Computed values

InAlN2 in P-3m1
functional: DFT-r2SCAN
volume: 12.6 Å³ per atom

hexagonal Bi5Ta3In in P6/mmm
functional: PET-OMat-S (machine-learned potential)
C44: 4.67 GPa
Poisson's ratio (Hill): 0.327

cubic AlAg2NaF6 in Fm-3m
functional: RPA@r²SCAN
heat of formation: -2.58 eV per atom

monoclinic Cu4SrBa3O8 in Cm, ε_biax = +3% in the (010) plane
functional: DFT-PBEsol
average in-plane normal stress (+ tensile, − compressive): 4.773 GPa

trigonal Cr2FeSrO8 in P-3m1, +2% axial strain in the [11-20] direction
functional: DFT-r2SCAN
lattice parameter along the a axis: 5.381 Å
c: 6.737 Å
ρ_calc: 3.633 g/cm³
nearest-neighbor distance averaged over all atoms: 1.754 Å
minimum first-shell distance around O: 1.621 Å
maximum first-shell O–neighbour separation r_max: 1.669 Å

orthorhombic MnKFrF5 in Pmmm
functional: DFT-HSE06
calculated energy band gap: 4.17 eV

tetragonal Ga2Ni12VTa in I4/mmm
functional: DFT-r2SCAN
heat of formation: -0.31 eV per atom

FeTi2Si2 in C2/m, -3% biaxial strain in the (001) plane
functional: r²SCAN+rVV10
N(E) within ~0.2 eV of E_F: 0.470 states/eV per atom